Simulation summary

With r²SCAN+D3(BJ)-ATM, we obtain for Hg substituting for Ga (5-fold site) in La2Rh4Ga3Al in C222 (1 in 9) a near-Fermi-level density of states (DOS, window half-width ≈ 0.4 eV) of 0.512 states/eV per atom.
Calculations on Cs2Rb2Na8AsP3 in No. 42 with hybrid DFT (HSE06) yield a mean bond length at the P site for 6-fold coordination of 2.947 angstrom.
Calculations on a (001)-oriented surface of Ta6RhPt5 in No. 71 (11.8 Å film) with SCAN+rVV10 yield a near-Fermi-level density of states (DOS, window half-width ≈ 0.2 eV) of 0.787 states/eV per atom.
With r²SCAN+SOC, we obtain for a (100)-oriented surface of LaRuSn3 in No. 107 (7.1 Å film) a near-Fermi-level density of states (DOS, window half-width ≈ 0.2 eV) of 0.695 states/eV per atom.
Calculations on a nanosheet of NbTi2Sn2S10 in No. 12 (2 layers) with r²SCAN+D3(BJ) (remark: doubtful: the cells may differ in a second way, such as a distortion that only some of them made, so their differences needn't come from the stated change) yield an electron work function of 5.93 eV.
With DFT-LDA, we obtain for the (10-10) surface of CrGe in P6/mmm (5.7 Å film) (remark: doubtful) an electron work function of 4.41 eV.
With hybrid DFT (HSE06), we obtain for Zn at the Co position (Zn_Co) (site 1 of 7) in FeCo7Pd4 in No. 156 (14.3% Zn) a near-Fermi-level density of states (DOS, window half-width ≈ 0.4 eV) of 0.348 states/eV per atom, a spin polarization P close to the Fermi level of -33.17 %, a net spin magnetic moment per cell of 16.38 μ_B and a largest on-site spin moment of 3.300 μ_B.
Calculations on the (010) surface of InBiS2 in P21/m (11.1 Å film) with r²SCAN+SOC yield an EA of 4.74 eV.
With hybrid DFT (HSE06), we obtain for a (001)-oriented surface of TeSe in No. 19 (11.2 Å film) a calculated energy gap of 1.12 eV. As measured, bulk Se0.5Te0.5 (alloy, P3121) has an optical gap of 0.75 eV (approximate, nominal composition, optical absorption).
With DFT (PBEsol), we obtain for a (100)-oriented surface of Hf2TaNbO8 in No. 35 (10.2 Å film) (remark: doubtful: a label or description may not fit the structure that was computed) an electron work function of 4.02 eV.
With DFT-LDA, we obtain for CaZr4Zn5 in P4/mmm a calculated energy gap of 0.00 eV.
With HISS+SOC, we obtain for the (110) surface of Ba2CaWO6 in Fm-3m (5.9 Å film) an EA of 1.94 eV.